DFT results

rhombohedral Co₇Ir [R3̄m] by PBEsol => calculated band-gap energy 0.00 eV
InCu3O2 [Cmce], (110) surface, 9.2 Å film by vdW-DF-cx => calculated band-gap energy 0.58 eV
Sc6TeO12 [R-3], (11-20) surface, 9.2 Å film by TM (remark: doubtful: the result may have an error that comes from the set-up or the analysis) => calculated band-gap energy 1.88 eV
hexagonal RhRu₅ [P6̄m2], (112̄0) facet, 5.4 Å slab by HSE06 => calculated band-gap energy 0.00 eV
tetragonal SeV₂ [P4/nmm], 2D form, 2 layers thick by TM => calculated band-gap energy 0.00 eV
hexagonal thallium bromide [P6₃/mmc] by sX-LDA => calculated band-gap energy 2.51 eV [measured: TlBr (Pm-3m): band gap = 2.8 eV]
orthorhombic C₃Si₂W [Imm2], (1 0 0) facet, 7.6 Å slab by HSE06 => calculated band-gap energy 0.00 eV
HfZrSn [Pnma], (010) surface, 9.6 Å film by GAM => calculated band-gap energy 0.00 eV